Computed values

gaseous As(NEtMe)2(OH) (name: bis(ethylmethylamino)(hydroxy)arsine) was studied in ωB97M-V without VV10//ωB97X-D3(BJ), where its permanent dipole moment (PDM) equals 1.90 D.